Simulation summary

HISS gives a neutral Si vacancy (site 5 of 9) in WCo4NiSi9 (R3m) (45-atom cell) a N(E) within ~0.4 eV of EF of 0.199 states/eV per atom.